DFT results

DD-r2SCAN predicts that a substitutional Pd impurity at the Al site in alpha-Al2O3 (#167) (in its lowest form at each charge) (remark: the supercell may bias an open shell's anisotropy; not checked against measurements) has a minimum eigenvalue of the elastic dipole tensor P(q = -1), electron chemical potential at the VBM (positive for a defect that expands the host) of 11.5 eV, a middle of the three eigenvalues of the elastic dipole P, charge state q = -1, Fermi level pinned at the VBM, P > 0 for expansion of 22.2 eV and a largest eigenvalue of the defect force-dipole tensor at charge -1, with the Fermi level at the valence band edge (positive when the defect expands the lattice) of 22.2 eV.

HSE06 gives a substitutional Os impurity at the Ga site in InGaZnO4 (#10) (with its cations ordered, in its lowest form at each charge) (remark: the supercell may bias an open shell's anisotropy; not checked against measurements) a minimum eigenvalue of the elastic dipole tensor P(q = +3), electron chemical potential at the VBM (positive for a defect that expands the host) of 9.1 eV, a middle of the three eigenvalues of the elastic dipole P, charge state q = +3, Fermi level pinned at the VBM, P > 0 for expansion of 14.3 eV and a largest eigenvalue of the defect force-dipole tensor at charge +3, with the Fermi level at the valence band edge (positive when the defect expands the lattice) of 22.4 eV.

PBEsol gives interstitial Zn in bixbyite In2O3 (in the lowest form on its migration path) (remark: not checked against measurements) a minimum eigenvalue of the elastic dipole tensor P(q = +2), electron chemical potential at the VBM (positive for a defect that expands the host) of 7.4 eV, a middle of the three eigenvalues of the elastic dipole P, charge state q = +2, Fermi level pinned at the VBM, P > 0 for expansion of 7.4 eV and a largest eigenvalue of the defect force-dipole tensor at charge +2, with the Fermi level at the valence band edge (positive when the defect expands the lattice) of 11.3 eV.

r²SCAN predicts that a substitutional O impurity at the C site next to a substitutional B impurity at the C site in 4H-SiC (in its lowest form at each charge) (remark: not checked against measurements) has an algebraically smallest eigenvalue of P_ij, the elastic dipole tensor, in the 0 charge state (positive if the crystal expands) of 2.5 eV, an intermediate principal elastic dipole component, charge 0 (sign convention: positive = expansive) of 5.0 eV and a highest principal component of the elastic dipole tensor, P_max (charge state 0, positive for expansion of the host) of 19.9 eV.

DD-r2SCAN gives Ga on the N site in wurtzite GaN (#186) (in its lowest form at each charge) (remark: not checked against measurements) a minimum eigenvalue of the elastic dipole tensor P(q = +1), electron chemical potential at the VBM (positive for a defect that expands the host) of 21.7 eV, a middle of the three eigenvalues of the elastic dipole P, charge state q = +1, Fermi level pinned at the VBM, P > 0 for expansion of 23.5 eV and a largest eigenvalue of the defect force-dipole tensor at charge +1, with the Fermi level at the valence band edge (positive when the defect expands the lattice) of 23.5 eV.

DD-r2SCAN predicts that interstitial H next to interstitial H in monoclinic ZrO2 (#14) (in its lowest form at each charge) (remark: the pair may not be bound; not checked against measurements) has a minimum eigenvalue of the elastic dipole tensor P(q = +2), electron chemical potential at the VBM (positive for a defect that expands the host) of -5.0 eV, a middle of the three eigenvalues of the elastic dipole P, charge state q = +2, Fermi level pinned at the VBM, P > 0 for expansion of 0.7 eV and a largest eigenvalue of the defect force-dipole tensor at charge +2, with the Fermi level at the valence band edge (positive when the defect expands the lattice) of 11.4 eV.

r²SCAN gives As on Si's site next to interstitial F in diamond cubic Si (Fd-3m) (in its lowest form at each charge) (remark: the pair may not be bound) a minimum eigenvalue of the elastic dipole tensor P(q = +2), electron chemical potential at the VBM (positive for a defect that expands the host) of 5.4 eV, a middle of the three eigenvalues of the elastic dipole P, charge state q = +2, Fermi level pinned at the VBM, P > 0 for expansion of 5.7 eV and a largest eigenvalue of the defect force-dipole tensor at charge +2, with the Fermi level at the valence band edge (positive when the defect expands the lattice) of 17.6 eV.

DD-r2SCAN gives a substitutional N impurity at the O site next to a substitutional F impurity at the O site in beta-Ga2O3 (#12) (in its lowest form at each charge) (remark: not checked against measurements) an algebraically smallest eigenvalue of P_ij, the elastic dipole tensor, in the 0 charge state (positive if the crystal expands) of 4.3 eV, an intermediate principal elastic dipole component, charge 0 (sign convention: positive = expansive) of 5.5 eV and a highest principal component of the elastic dipole tensor, P_max (charge state 0, positive for expansion of the host) of 5.6 eV.

HSE06 predicts that a substitutional O impurity at the N site next to a substitutional C impurity at the N site in β-Si3N4 (#176) (in its lowest form at each charge) (remark: not checked against measurements) has an algebraically smallest eigenvalue of P_ij, the elastic dipole tensor, in the 0 charge state (positive if the crystal expands) of -1.8 eV, an intermediate principal elastic dipole component, charge 0 (sign convention: positive = expansive) of 5.7 eV and a highest principal component of the elastic dipole tensor, P_max (charge state 0, positive for expansion of the host) of 6.1 eV.

HSE06 gives B on the N site in c-BN (in its lowest form at each charge) (remark: not checked against measurements) a minimum eigenvalue of the elastic dipole tensor P(q = -1), electron chemical potential at the VBM (positive for a defect that expands the host) of 7.2 eV, a middle of the three eigenvalues of the elastic dipole P, charge state q = -1, Fermi level pinned at the VBM, P > 0 for expansion of 14.4 eV and a largest eigenvalue of the defect force-dipole tensor at charge -1, with the Fermi level at the valence band edge (positive when the defect expands the lattice) of 14.4 eV.

DD-r2SCAN gives Al on La's site next to interstitial O in hexagonal La2O3 (P-3m1) (in its lowest form at each charge) (remark: the pair may not be bound; not checked against measurements) an algebraically smallest eigenvalue of P_ij, the elastic dipole tensor, in the 0 charge state (positive if the crystal expands) of -13.8 eV, an intermediate principal elastic dipole component, charge 0 (sign convention: positive = expansive) of -7.7 eV and a highest principal component of the elastic dipole tensor, P_max (charge state 0, positive for expansion of the host) of 2.6 eV.

DD-r2SCAN predicts that an Al monovacancy next to a substitutional Si impurity at the Al site in 2H-AlN (in its lowest form at each charge) (remark: not checked against measurements) has a minimum eigenvalue of the elastic dipole tensor P(q = -2), electron chemical potential at the VBM (positive for a defect that expands the host) of -13.4 eV, a middle of the three eigenvalues of the elastic dipole P, charge state q = -2, Fermi level pinned at the VBM, P > 0 for expansion of 10.5 eV and a largest eigenvalue of the defect force-dipole tensor at charge -2, with the Fermi level at the valence band edge (positive when the defect expands the lattice) of 13.6 eV.